r²SCAN+rVV10 gives SiI4 adsorbed on bare NiAl(110) (coverage 1.08 per nm², intact) (remark: at best metastable, as a reacted form is lower in r2SCAN+rVV10) a length of the shortest adsorbate-to-surface I-Ni bond of 2.66 Å and a largest change in d(I–Si) from the free to the adsorbed molecule of 0.139 Å.
HSE06-D3(BJ)//r²SCAN+rVV10 gives the reaction O-H* + P(NMe2)3 → O-P(NMe2)2* + HNMe2 (first ligand exchange) on α-cristobalite SiO2(101) with 4.9 single silanols per nm² (1.63 nm² cell) (remark: r2SCAN+rVV10 missed its lab check on barriers) an activation barrier relative to the adsorbed state of 1.23 eV, an apparent activation energy (TS relative to the separated reactants) of 0.22 eV, a reverse reaction barrier measured from an intermediate of 1.49 eV and an energetic span of the reaction path, desorption included (largest rise from any state to a later one) of 1.23 eV.
B2GP-PLYP-D3(BJ)//ωB97X-D3(BJ) gives the gas-phase dissociation MoCl3(NH2) → MoCl3 + NH2 (remark: not checked against measurements) a BDE(0 K) of 3.15 eV.
r²SCAN-D4//ωB97X-D3(BJ) predicts that dissociative electron capture by gaseous InHFCl to give InFCl⁻ and atomic hydrogen (remark: not checked against measurements) has a thermochemical threshold at 0 K of -0.37 eV.
HSE06 (partly with r²SCAN force constants) + T-matrix and Boltzmann transport predicts that a Fe-on-Ga substitution (FeGa) in wurtzite GaN (neutral, 5 unpaired electrons, averaged over directions) (remark: the same calculation in r2SCAN missed its lab check; leaves out scattering by the defect's spin or reorientation) has a lattice thermal conductivity at room temperature for a defect concentration of 1 × 10¹⁷ cm⁻³ of 239 W m⁻¹ K⁻¹, a phononic thermal conductivity at room temperature with 1 × 10¹⁸ defects per cubic centimeter of 238 W m⁻¹ K⁻¹, a lattice thermal conductivity κl (300 K, 1e19 defects/cm³) of 236 W m⁻¹ K⁻¹, a κL at room temperature with 1 × 10²⁰ defects/cm³ of 219 W m⁻¹ K⁻¹ and a lattice thermal conductivity κL (300 K, 1e21 defects/cm³) of 143 W m⁻¹ K⁻¹.
PBE0-D3(BJ)//ωB97X-D3(BJ) gives the gas-phase dissociative ionization e⁻ + Y(NH2)2 → Y(NH2) + NH2⁺ + 2 e⁻ (remark: not checked against measurements) a thermochemical threshold at 0 K of 14.86 eV.
transition-state theory on rev-vdW-DF2//r²SCAN+rVV10 (no better than guessing on published processes) gives the initial uptake of tricarbonyl(cycloheptatriene)molybdenum after the inhibitor butanal (100 Pa; a full layer wherever it stays) on bare Mo(110) versus amorphous Si₃N₄ with 4.3 NH₂ and 4.3 NH per nm² (precursor at 10 Pa) (remark: this method missed its lab check on sticking probabilities; first steps on ideal surfaces, not a film's selectivity; one patch of a glass that a learned potential made; the slab has a lower form; this approach missed its lab check on selectivity; uptake on Mo(110) may be too low) an orders of magnitude by which uptake on Mo(110) is faster than on Si₃N₄ at 150 °C of -35.8, an orders of magnitude by which uptake on Mo(110) is faster than on Si₃N₄ at 250 °C of -29.5 and an orders of magnitude by which uptake on Mo(110) is faster than on Si₃N₄ at 350 °C of -25.2.
optB88-vdW//r²SCAN+rVV10 predicts that the reaction O-H* + BCl3 → O-BCl2* + HCl on amorphous Si2N2O with 1.7 NH2, 3.4 OH and 3.4 NH per nm² (1.18 nm² cell) (remark: not checked against measurements; its edge-sharing tetrahedra may be unusually reactive; one patch of a glass that a learned potential made; the slab has a lower form) has an overall energy change of reaction from isolated reactants to isolated products of -0.86 eV.
HSE06 ΔSCF on r²SCAN geometries predicts that an O atom (neighbours Ga at 1.81 Å (which has 4 O), Zn at 1.93 Å (5 O), Zn at 2.01 Å (3 O); 2.6 Å from the defect) at interstitial H (charge -1; as H on metal; nearest metals Zn at 1.6 Å, Zn at 1.8 Å, Ga at 2.6 Å, Zn at 2.7 Å and In at 3.2 Å) in a-InGaZnO₄ (remark: not checked against measurements; a learned potential made the glass; usually not the lowest form at this charge; without the cell's charged background, about 0.2 eV higher per unit of positive charge) has an O 1s BE shift vs. mean O BE of the defect-free film of -0.81 eV.
non-spin-polarized r²SCAN+rVV10//rev-vdW-DF2 in VASP gives the surface step Ru(CH₂CHCHCH₂)* + O* → Ru(CH₂CHCCH₂)* + OH* on the (101̄5) face of ruthenium (remark: the same calculation in rev-vdW-DF2 missed its lab check; these minima needn't be the lowest) a ΔE‡_fwd relative to the local minimum adjoining the TS on the reactant side of 1.191 eV and an intrinsic reverse barrier from the local minimum adjoining the transition state on the product side of 0.754 eV.
DD-PBE0 gives oxygen vacancy (V_O) in amorphous indium gallium zinc oxide with In:Ga:Zn = 1:2:1 (Fermi level at the conduction band minimum, against ½O2) (remark: a learned potential made the glass; not checked against measurements) a formation energy spread (1σ) over sites at charge +2 of 0.77 eV and a formation energy spread (1σ) over sites at charge 0 of 0.30 eV.
r²SCAN+rVV10 predicts that zinc blende Al₀.₆₇Sc₀.₃₃N doped with Hf on 12.5% of cation sites, charge-compensated by cation vacancies on 4.17% of cation sites (stress-free, one quasi-random Al24Sc16Hf6N48 cell) (remark: not checked against measurements) has an E − Ewz of 195.6 meV per formula unit.
GGA-PBEsol gives Al-doped tetragonal (P42/nmc) Hf₀.₅Zr₀.₅O₂ with Al on 12.5% of cation sites and compensating vacancies on 3.12% of O sites (clamped to the polar phase's (001) plane at +2% biaxial strain, in its own lowest orientation, one quasi-random Hf14Zr14Al4O62 cell) (remark: not checked against measurements; the tetragonal cell is distorted, and is tetragonal only on average) an ε∞ (mean) of 5.01.
r²SCAN+rVV10 predicts that polar orthorhombic (Pca21) ZrO2 (clamped to the polar phase's (111) plane at 0% biaxial strain, in its own lowest orientation) has an effective coordination number around Zr of 6.8, an average length of bonds to Zr of 2.147 Å, an effective coordination number around O of 3.4 and an average length of bonds to O of 2.145 Å.
scalar-relativistic r²SCAN predicts that an isolated pair of neutral Zr and Pt atoms (lowest electronic state found, positive if the Pt end is positive) has an electric dipole moment at an internuclear distance of 0.8 Å of -5.09 D, an electric dipole moment at an internuclear distance of 0.9 Å of -5.07 D, an electric dipole moment at an internuclear distance of 1 Å of -5.34 D, an electric dipole moment at an internuclear distance of 1.1 Å of -5.61 D, an electric dipole moment at an internuclear distance of 1.2 Å of -5.78 D and an electric dipole moment at an internuclear distance of 1.3 Å of -2.54 D.
RPBE gives a Ni-on-Si substitution (NiSi) in RuSi [Pm3̄m] (remark: it's magnetic in only some functionals) a Ni defect site moment along the supercell's total magnetic moment of 0.00 μB.